Calculated properties

DFT (r2SCAN) gives TiVCP (space group P6_3mc, hexagonal) a formation energy from the elements of -0.98 eV/atom.
DFT (r2SCAN) gives Ti2W3Si4 (space group P2_1/c, monoclinic) a formation energy from the elements of -0.42 eV/atom.
DFT (r2SCAN) gives Ca3Pt2Zn4 (space group C2/m, monoclinic) a formation energy from the elements of -0.61 eV/atom.
DFT (r2SCAN) predicts that Mg2In3 (space group R-3m, rhombohedral) has a formation energy from the elements of -0.09 eV/atom.
r²SCAN+rVV10 predicts that Cs2CeAg2S4 (space group C2/m, monoclinic) has a formation energy from the elements of -1.33 eV/atom.
DFT (r2SCAN) gives Ti4Nb2C3Sb3 (space group C2/c, monoclinic) a formation energy from the elements of -0.69 eV/atom.
DFT (r2SCAN) predicts that Sr3AuZn3 (space group C2/m, monoclinic) has a formation energy from the elements of -0.38 eV/atom.
DFT (r2SCAN) gives Sr2Zn(OH)6 (space group P21/c) a formation energy from the elements of -1.76 eV/atom.
DFT (r2SCAN) gives SrLaAu2 (space group Fm-3m, cubic) a formation energy from the elements of -0.81 eV/atom.
r²SCAN+rVV10 predicts that Tl2Bi2SnS6 (space group P-31m) has a formation energy from the elements of -0.45 eV/atom.
r²SCAN+rVV10 gives KLiAgBr3 (space group P2_1/m, monoclinic) a formation energy from the elements of -1.36 eV/atom.
DFT (r2SCAN) predicts that La6MgZn5 (space group Immm, orthorhombic) has a formation energy from the elements of -0.29 eV/atom.
r²SCAN+rVV10 gives Mn2TaSe6 (space group C2/m, monoclinic) a formation energy from the elements of -0.75 eV/atom.
DFT (r2SCAN) predicts that LiSr3In2 (space group P-3m1, trigonal) has a formation energy from the elements of -0.40 eV/atom.
r²SCAN+rVV10 predicts that Rb10O3Br4 (space group I4/mmm) has a formation energy from the elements of -1.53 eV/atom.
DFT (r2SCAN) predicts that Na2SiN2 (space group Pbcn, orthorhombic) has a formation energy from the elements of -0.78 eV/atom.